DFT results

Calculations on the (010) facet of orthorhombic CuO₃Y in Pnma, #62 (terminated by a half-occupied layer of Cu, with O beneath, from the bulk band edges) with r2SCAN meta-GGA yield an electron affinity of 6.86 eV.